First-principles data

1. ruthenium aluminide in Pm-3m, cubic, pulled along [111] under a steady isostatic pressure of 4 GPa, otherwise free to deform, stress and strain zeroed after pressurization: r2SCAN (remark: run without spin, though a magnetic state lies lower at the highest stress) enthalpy change ΔH at a tensile strain of 1% 1.4 meV atom⁻¹, enthalpy change ΔH at a tensile strain of 2.5% 8.2 meV atom⁻¹, enthalpy change ΔH at a tensile strain of 5% 30.3 meV atom⁻¹, enthalpy change ΔH at a tensile strain of 7.5% 63.0 meV atom⁻¹, enthalpy change ΔH at a tensile strain of 10% 103.3 meV atom⁻¹, enthalpy change ΔH at a tensile strain of 12.5% 148.7 meV atom⁻¹